w-BN: calculated and measured properties

Transverse speed of sound: calculated: PW91 10.55 km/s; vdW-DF-cx 10.55 km/s; LDA 10.63 km/s; PET-MAD-S 1.6+D3(BJ) (machine-learned potential) 10.4 km/s; PBE+D3(BJ) 10.59 km/s; MACE-MPA-0 (machine-learned potential) 9.476 km/s; rVV10 10.51 km/s; rev-vdW-DF2 10.53 km/s; r2SCAN 10.77 km/s; PET-MAD-S 1.6 (machine-learned potential) 10.37 km/s; SevenNet-l3i5 (machine-learned potential) 8.966 km/s; PBE 10.54 km/s; PBEsol 10.55 km/s; optB88-vdW 10.56 km/s | expt.: 11450 m/s, or 11.45 km/s (wurtzite, orientational average, inelastic X-ray scattering)
Debye temperature: calculated: revPBE+D3(BJ) 1936 K; LDA 1936 K; MACE-MPA-0 (machine-learned potential) 1726 K; PBEsol 1905 K; rev-vdW-DF2 1895 K; PET-OMAD-S (machine-learned potential) 1834 K; PET-MAD-S 1.6+D3(BJ) (machine-learned potential) 1881 K; PET-OMat-S+D3(BJ) (machine-learned potential) 1899 K; rVV10 1880 K; GFN1-xTB (tight binding) 1840 K; r2SCAN 1940 K; PW91 1897 K; PET-MAD-S 1.6 (machine-learned potential) 1871 K; PBE 1892 K | expt.: 1460 K (w-BN (wurtzite)); 1400 K (wurtzite, 300 K)
Longitudinal speed of sound: calculated: PET-OMAD-S (machine-learned potential) 15.53 km/s; PET-MAD-S 1.6 (machine-learned potential) 15.73 km/s; PET-MAD-S 1.6+D3(BJ) (machine-learned potential) 15.78 km/s; SevenNet-l3i5 (machine-learned potential) 14.73 km/s; PBEsol 16.09 km/s; optB88-vdW 16.03 km/s; r2SCAN 16.33 km/s; PW91 16.02 km/s; LDA 16.23 km/s; PBE 16 km/s; revPBE+D3(BJ) 16.16 km/s; vdW-DF-cx 16.08 km/s; rVV10 15.91 km/s; rev-vdW-DF2 16 km/s | expt.: 16000 m/s, or 16 km/s (wurtzite, orientational average, inelastic X-ray scattering)
Lattice constant a: calculated: r2SCAN+rVV10 2.542 Å; PBE 2.554 Å; rev-vdW-DF2 2.551 Å; r2SCAN 2.546 Å; LDA 2.527 Å; HSE06 2.535 Å; rVV10 2.564 Å; PBEsol 2.542 Å | expt.: 2.55 Å (wurtzite, 300 K); 2.553 Å (wurtzite, XRD); 2.54 Å (wurtzite, powder, X-ray diffraction); 2.55 Å (wurtzite, after annealing)